[HSE] Ba₂BO₃Cl (space group P3̄m1): volume = 20.1 Å³ per atom
[MS0] Cs₂Sb₂STe₃ (space group P1): ΔH_f = -0.61 eV atom⁻¹